Calculations on the gas-phase proton-transfer ligand exchange between VOCl3 and CH3CH(CH3)OH forming VO(CH3CH(CH3)O)Cl2 + HCl with PBE0-D3(BJ)//ωB97X-D3(BJ) (remark: the same calculation in ωB97M-V missed its lab check on transition metals' reaction enthalpies) yield a ΔrH(298 K) of -26.4 kJ mol⁻¹. Calculations on the gas-phase ligand exchange Cu(acac)2 + Al(CH3)3 → Cu(acac)(CH3) + Al(acac)(CH3)2 (acac: acetylacetonate) with r2SCAN-D4//ωB97X-D3(BJ) (remark: not checked against measurements) yield a ΔrH(298 K) of -93.4 kJ mol⁻¹. Calculations on the gas-phase abstraction pathway from RhH(CO)4 + CF3 to Rh(CO)4 + CHF3 with CCSD(T)//ωB97X-D3(BJ) (remark: the same calculation in ωB97M-V missed its lab check on transition metals' reaction enthalpies) yield a ΔrH(298 K) of -154.1 kJ mol⁻¹. Calculations on the gas-phase oxidative addition Ru(tmm)(CO)2 + PH3 → RuH(PH2)(tmm)(CO)2 (tmm: trimethylenemethane) with r2SCAN-D4//ωB97X-D3(BJ) (remark: the same calculation in ωB97M-V missed its lab check on transition metals' reaction enthalpies; a species has a lower, rearranged form; a species is a high-lying triplet, not what would really form) yield a ΔrH(298 K) of 55.6 kJ mol⁻¹. Calculations on the gas-phase ligand exchange Ru(MeCp)2 + Al(CH3)3 → Ru(MeCp)(CH3) + Al(MeCp)(CH3)2 with PW6B95-D3(BJ)//ωB97X-D3(BJ) (remark: not checked against measurements) yield a ΔrH(298 K) of 294.0 kJ mol⁻¹. Calculations on the gas-phase silylation YCl3 + SiHCl3 → Y(SiCl3)Cl2 + HCl with PBE0-D3(BJ)//ωB97X-D3(BJ) (remark: not checked against measurements; a species has a lower isomer; an atom bridges the metal and another atom in the product) yield a ΔrH(298 K) of 141.0 kJ mol⁻¹. With PW6B95-D3(BJ)//ωB97X-D3(BJ), we obtain for the gas-phase abstraction Ru(dmbd)(CO)3 + O → Ru(CH3C(CH2)C(CH2)CH2)(CO)3 + OH (dmbd: 2,3-dimethylbutadiene) (remark: the same calculation in ωB97M-V missed its lab check on transition metals' reaction enthalpies) a ΔrH(298 K) of -43.6 kJ mol⁻¹. Calculations on the gas-phase oxidative addition Ir(hfac)(CO)2 + SiH2Cl2 → Ir(SiH2Cl)(hfac)Cl(CO)2 (hfac: hexafluoroacetylacetonate) with PBE0-D3(BJ)//ωB97X-D3(BJ) (remark: the same calculation in ωB97M-V missed its lab check on transition metals' reaction enthalpies) yield a ΔrH(298 K) of -3.1 kJ mol⁻¹. Calculations on the gas-phase addition MoO2Br2 + SiH3N(CH3)2 → MoO(N(CH3)2)(SiH3O)Br2 with PW6B95-D3(BJ)//ωB97X-D3(BJ) (remark: not checked against measurements) yield a ΔrH(298 K) of -87.1 kJ mol⁻¹. Calculations on the vapor-phase conversion of Al(CH3)3 to Al(CH3N(CH3)NH)(CH3)2 by protonolysis with (CH3)2NNH2 (byproduct CH4) with PBE0-D3(BJ)//ωB97X-D3(BJ) yield a ΔrH(298 K) of -103.6 kJ mol⁻¹. With CCSD(T)//ωB97X-D3(BJ), we obtain for the ligand-exchange pathway from HfH3I + BH3 to HfH4 + BH2I in the gas phase (remark: not checked against measurements) a ΔrH(298 K) of 134.0 kJ mol⁻¹. Calculations on the gas-phase oxygen transfer Rh(C2H4)2(acac) + N2O → RhO(C2H4)2(acac) + N2 (acac: acetylacetonate) with ωB97M-V//ωB97X-D3(BJ) (remark: this method missed its lab check on transition metals' reaction enthalpies) yield a ΔrH(298 K) of -30.9 kJ mol⁻¹, a ΔrG(100 °C, 1 bar) of -42.8 kJ mol⁻¹, a ΔrG(200 °C, 1 bar) of -46.0 kJ mol⁻¹, a ΔrG(300 °C, 1 bar) of -49.4 kJ mol⁻¹ and a ΔrG(400 °C, 1 bar) of -52.9 kJ mol⁻¹. Calculations on the ligand-exchange pathway from TaH3I2 + SiH4 to TaH4I + SiH3I in the gas phase with PBE0-D3(BJ)//ωB97X-D3(BJ) (remark: not checked against measurements) yield a ΔrH(298 K) of 116.9 kJ mol⁻¹. With r2SCAN-D4//ωB97X-D3(BJ), we obtain for the gas-phase formation of In(SiCl3)Cl2 and SiCl4 from InCl3 and Si2Cl6 by silylation (remark: not checked against measurements) a ΔrH(298 K) of -22.3 kJ mol⁻¹. With ωB97M-V//ωB97X-D3(BJ), we obtain for the gas-phase reaction MoH2Cp2 + Si(NH2)4 → MoH2(NH2)Cp + Si(NH2)3(cyclo[CHCHCHCHCH]) (second reactant: a molecular model of an amino group; surface modeled: silicon nitride) (remark: not checked against measurements) a ΔrH(298 K) of 263.4 kJ mol⁻¹, a ΔrG(100 °C, 1 bar) of 237.1 kJ mol⁻¹, a ΔrG(200 °C, 1 bar) of 230.3 kJ mol⁻¹, a ΔrG(300 °C, 1 bar) of 223.3 kJ mol⁻¹ and a ΔrG(400 °C, 1 bar) of 216.4 kJ mol⁻¹. With PW6B95-D3(BJ)//ωB97X-D3(BJ), we obtain for the gas-phase ligand exchange TiH3I + SiH4 → TiH4 + SiH3I (remark: not checked against measurements) a ΔrH(298 K) of 124.2 kJ mol⁻¹. With PBE0-D3(BJ)//ωB97X-D3(BJ), we obtain for the gas-phase oxidative addition CuCp + CH3CH2I → Cu(C2H5)CpI (remark: the same calculation in ωB97M-V missed its lab check on transition metals' reaction enthalpies; a species has a lower, rearranged form) a ΔrH(298 K) of -106.8 kJ mol⁻¹. With CCSD(T)//ωB97X-D3(BJ), we obtain for the ligand-exchange pathway from Mo(CH3)3F3 + Al(CH3)3 to Mo(CH3)4F2 + Al(CH3)2F in the gas phase (remark: not checked against measurements) a ΔrH(298 K) of -91.0 kJ mol⁻¹. With ωB97M-V//ωB97X-D3(BJ), we obtain for the gas-phase protolysis TaH3Cp2 + HI → TaH2Cp2I + H2 (remark: this method missed its lab check on transition metals' reaction enthalpies) a ΔrH(298 K) of -94.2 kJ mol⁻¹, a ΔrG(100 °C, 1 bar) of -81.5 kJ mol⁻¹, a ΔrG(200 °C, 1 bar) of -77.9 kJ mol⁻¹, a ΔrG(300 °C, 1 bar) of -74.5 kJ mol⁻¹ and a ΔrG(400 °C, 1 bar) of -71.1 kJ mol⁻¹. With r2SCAN-D4//ωB97X-D3(BJ), we obtain for the ligand-exchange pathway from AlH2(CH3) + BH3 to AlH3 + BH2CH3 in the gas phase (remark: not checked against measurements) a ΔrH(298 K) of -12.6 kJ mol⁻¹. With PW6B95-D3(BJ)//ωB97X-D3(BJ), we obtain for the gas-phase proton-transfer ligand exchange between MoOCl4 and CH3C(O)OH forming MoO(CH3C(O)O)Cl3 + HCl (remark: the same calculation in ωB97M-V missed its lab check on transition metals' reaction enthalpies) a ΔrH(298 K) of -7.3 kJ mol⁻¹. Calculations on the gas-phase reaction TiCl4 + CH3SH → Ti(CH3S)Cl3 + HCl with PW6B95-D3(BJ)//ωB97X-D3(BJ) (remark: the same calculation in ωB97M-V missed its lab check on transition metals' reaction enthalpies) yield a ΔrH(298 K) of 40.9 kJ mol⁻¹. Calculations on the ligand-exchange pathway from IrH2F4 + AlH3 to IrH3F3 + AlH2F in the gas phase with PBE0-D3(BJ)//ωB97X-D3(BJ) (remark: not checked against measurements; a species has a lower, rearranged form; strong spin-orbit coupling is left out; a species is a high-lying quartet, not what would really form) yield a ΔrH(298 K) of -122.2 kJ mol⁻¹. Calculations on the insertion reaction SiH(CH3)3 + SiHCl → CH3SiH(CH3)SiHClCH3 in the gas phase with CCSD(T)//ωB97X-D3(BJ) yield a ΔrH(298 K) of -188.1 kJ mol⁻¹. With PW6B95-D3(BJ)//ωB97X-D3(BJ), we obtain for the bimolecular gas-phase abstraction step H + Al(C2H5)3 → Al(CH3CH)(C2H5)2 + H2 a ΔrH(298 K) of -49.6 kJ mol⁻¹. With PW6B95-D3(BJ)//ωB97X-D3(BJ), we obtain for the gas-phase reaction B(CH3)3 + HBr → BBr(CH3)2 + CH4 a ΔrH(298 K) of -91.8 kJ mol⁻¹. Calculations on the gas-phase protolysis Co(acac)2 + CH3CH(CH3)OH → Co(CH3CH(CH3)O)(acac) + Hacac (Hacac: acetylacetone (enol), acac: acetylacetonate) with ωB97M-V//ωB97X-D3(BJ) (remark: this method missed its lab check on transition metals' reaction enthalpies) yield a ΔrH(298 K) of 118.0 kJ mol⁻¹, a ΔrG(100 °C, 1 bar) of 106.2 kJ mol⁻¹, a ΔrG(200 °C, 1 bar) of 103.5 kJ mol⁻¹, a ΔrG(300 °C, 1 bar) of 100.8 kJ mol⁻¹ and a ΔrG(400 °C, 1 bar) of 98.3 kJ mol⁻¹. Calculations on the ligand-exchange pathway from WH(O)2Cl + BH3 to WH2(O)2 + BH2Cl in the gas phase with ωB97M-V//ωB97X-D3(BJ) (remark: not checked against measurements) yield a ΔrH(298 K) of 50.1 kJ mol⁻¹, a ΔrG(100 °C, 1 bar) of 47.6 kJ mol⁻¹, a ΔrG(200 °C, 1 bar) of 47.0 kJ mol⁻¹, a ΔrG(300 °C, 1 bar) of 46.5 kJ mol⁻¹ and a ΔrG(400 °C, 1 bar) of 46.0 kJ mol⁻¹. Calculations on the gas-phase abstraction Ru(dmbd)(CO)3 + Br → Ru(CH3C(CH2)C(CH2)CH2)(CO)3 + HBr (dmbd: 2,3-dimethylbutadiene) with PW6B95-D3(BJ)//ωB97X-D3(BJ) (remark: the same calculation in ωB97M-V missed its lab check on transition metals' reaction enthalpies) yield a ΔrH(298 K) of 20.8 kJ mol⁻¹. With PW6B95-D3(BJ)//ωB97X-D3(BJ), we obtain for the gas-phase reaction between WO2Cl2 and HBr yielding the addition product WO(OH)BrCl2 (remark: not checked against measurements) a ΔrH(298 K) of -39.3 kJ mol⁻¹. Calculations on the gas-phase protolysis Pt(CH3O)(MeCp)(CH3)2 + CH3OH → Pt(CH3O)2(MeCp)(CH3) + CH4 with PBE0-D3(BJ)//ωB97X-D3(BJ) (remark: the same calculation in ωB97M-V missed its lab check on transition metals' reaction enthalpies) yield a ΔrH(298 K) of 26.6 kJ mol⁻¹. Calculations on the gas-phase reaction MoF6 + Si(NH2)4 → Mo(NHSi(NH2)3)F5 + HF (second reactant: a molecular model of an amino group; surface modeled: silicon nitride) with PBE0-D3(BJ)//ωB97X-D3(BJ) (remark: not checked against measurements; the new group bends back onto the metal, which a surface may not allow) yield a ΔrH(298 K) of -1.2 kJ mol⁻¹.